Simulation summary

We ran r2SCAN meta-GGA on a neutral missing Sb atom (site 2 of 3) in La2Pd3AuSb4 in No. 115 (cell size N_atoms = 30) and found that its average nearest-neighbor outward relaxation at the defect site is -0.028 Å and its maximum displacement of a host atom from its unrelaxed position is 0.144 Å.

We ran r²SCAN-L on Hf6NiSe2 in No. 189 (remark: doubtful: it includes the strain energy of another functional's geometry) and found that its formation energy per atom is -0.59 eV atom⁻¹.